Calculated properties

* monoclinic HfO2(001) on amorphous SiO2, Hf atom (bonded to 7 O at 2.00 to 2.22 Å; 2.6 Å from the defect's centre; 1.5 Å into the monoclinic HfO2 from the interface) at interstitial H (charge +1; 0.4 Å into the amorphous SiO2 from the interface) in a stack: HSE06 (remark: one small model of the interface) intrinsic-atomic-orbital (IAO) charge of Hf (ground state) 1.57 e
* amorphous La2O3 on amorphous HfO2, Hf atom (bonded to 8 O at 2.11 to 2.49 Å; 4.4 Å into the amorphous HfO2 from the interface) in a stack: HSE06 (remark: one small model of the interface) intrinsic-atomic-orbital (IAO) charge of Hf (ground state) 1.58 e
* amorphous HfO2 on an amorphous In2O3 substrate, Hf atom (bonded to 7 O at 2.10 to 2.23 Å; 6.0 Å into the amorphous HfO2 from the interface) in a stack: HSE06 (remark: one small model of the interface) intrinsic-atomic-orbital (IAO) charge of Hf (ground state) 1.54 e
* a-HfO2-coated MoS2 monolayer, Hf atom (bonded to 5 O at 1.99 to 2.13 Å; 2.1 Å into the amorphous HfO2 from the interface) in a stack: HSE06 on HSE06+D3(BJ) geometries (remark: one small model of the interface) intrinsic-atomic-orbital (IAO) charge of Hf (ground state) 1.54 e
* HfO2-on-SiO2 dielectric stack on the (110) surface of silicon, Hf atom (bonded to 5 O at 1.88 to 2.10 Å; 4.0 Å into the amorphous HfO2 from the SiO2/HfO2 interface nearest the channel's lower face) in a stack: HSE06 (remark: one small model of the interface) intrinsic-atomic-orbital (IAO) charge of Hf (ground state) 1.52 e
* orthorhombic Hf0.5Zr0.5O2(100) on amorphous SiO2, Hf atom (bonded to 7 O at 2.06 to 2.26 Å; 3.7 Å into the orthorhombic Hf0.5Zr0.5O2 from the interface) in a stack: HSE06 (remark: one small model of the interface; the alloy is an ordered stand-in) intrinsic-atomic-orbital (IAO) charge of Hf (ground state) 1.55 e
* HfO2/Si(001) interface, Hf atom (bonded to 6 O at 1.95 to 2.54 Å; 5.3 Å into the amorphous HfO2 from the interface) in a stack: HSE06 (remark: one small model of the interface) intrinsic-atomic-orbital (IAO) charge of Hf (ground state) 1.61 e